Simulation summary

PBEsol run on orthorhombic NaTaO3 (Pnma), at 8 GPa (remark: without LO-TO splitting) finished: maximum zone-center phonon frequency (no LO-TO splitting) = 966 cm^-1
r2SCAN run on YScB2S6 (R-3) finished: ΔEf = -1.34 eV atom⁻¹
PBE run on InGaAlP3 (P3m1), +1.5% shear deformation between [0001] and [11-20] finished: mean distance to the closest neighbouring atom = 2.406 Å, smallest first-neighbour distance of indium = 2.504 Å, largest In–ligand distance in the first coordination shell = 2.578 Å
EAM (force field) run on Co3Pt2Cu3 (P4mm) finished: wavenumber of the lowest-lying optical phonon at the Brillouin zone centre (negative if imaginary) = 88.15 cm^-1